Simulation summary

SnO2 in P4_2/mnm, No. 136, interstitial Pt diffusion, rutile, +2 charge state | HSE06 | [0 0 1] migration barrier: 1.15 eV
HfO2, Hf vacancy hopping, polar orthorhombic, -4 charge state | r2SCAN (remark: In 96 sites r2SCAN's value is 4.78 eV, so it may not be converged with the cell's size; not checked against measurements) | migration barrier for the second-shortest hop (3.47 Å): 4.55 eV
ZnSe in F-43m, No. 216, interstitial H diffusion, zinc-blende, -1 charge state | HSE06 | barrier to long-range migration in three dimensions: 1.08 eV
InP, interstitial Zr diffusion, zinc-blende, +4 charge state | RPA+ on r2SCAN's orbitals | E_mig for diffusion in three dimensions: 2.43 eV
SiGe, interstitial Ta diffusion, ordered zinc-blende, neutral, unpaired electrons: 1 | r2SCAN (remark: If the spin changes on the way, to 3 unpaired electrons, the barrier in r2SCAN could be as low as 2.05 eV; If the spin changes on the way, to 3 unpaired electrons, the barrier in HSE06 could be as low as 2.01 eV) | E_mig for diffusion in three dimensions: 2.21 eV
In2O3, interstitial Br diffusion, bixbyite, -1 charge state | RPA+ on r2SCAN's orbitals (remark: In r2SCAN a form with the displaced host atom further from the guest, or the host further rearranged, lies up to 0.3 eV below the lowest compact form; this method missed its lab check) | E_mig for diffusion in three dimensions: 1.79 eV
LiTaO3 in R3c, No. 161, interstitial P diffusion, rhombohedral, +3 charge state | HSE06 | 2D migration barrier in the (0 0 1) plane: 3.60 eV
GaAl3P4 in P-43m, No. 215, interstitial Al diffusion, ion charge: 3, path: the easiest | r2SCAN on a learned potential's paths | diffusion energy barrier: 1.37 eV
CdTe, Al migration by the interstitial mechanism, zinc-blende, charge +1 | RPA+ on HSE06's orbitals (remark: In earlier runs, with structures that HSE06 relaxed itself, its barrier was 0.68 eV, so r2SCAN's may not suit this or the later methods; this method missed its lab check) | E_mig for diffusion in three dimensions: 0.42 eV
BAs, interstitial Ag diffusion, zinc-blende, +1 charge state | RPA+ on HSE06's orbitals (remark: this method missed its lab check) | E_mig for diffusion in three dimensions: 1.13 eV
Sr5Ta4O15 in P-3c1, No. 165, Sr vacancy hopping, ion charge: 2, path: the easiest | HSE06 on a learned potential's paths | diffusion energy barrier: 0.61 eV
ZnTe, Cl migration by the interstitial mechanism, zinc-blende, charge +1 | r2SCAN (remark: The final single points moved r2SCAN's barrier by -0.15 eV, so it depends on the k-points, or on which electronic state a run finds; this method missed its lab check) | E_mig for diffusion in three dimensions: 0.57 eV
Gd2Sn2O7 in Fd-3m, No. 227, O vacancy hopping, ion charge: -2, path: the easiest | HSE06 on a learned potential's paths | diffusion energy barrier: 0.77 eV
ZrSiO4 in I4_1/amd, No. 141, interstitial Sb diffusion, zircon-type, -1 charge state | r2SCAN | [0 0 1] migration barrier: 0.39 eV | Em (3D, upper bound): 1.16 eV
Y3Al5O12 in Ia-3d, Ni migration by the interstitial mechanism, garnet, charge +2, unpaired electrons: 2 | HSE06 | barrier to long-range migration in three dimensions: 0.76 eV
Ge, interstitial F diffusion, diamond-cubic, -1 charge state | RPA+ on HSE06's orbitals (remark: not checked against measurements) | E_mig for diffusion in three dimensions: 0.68 eV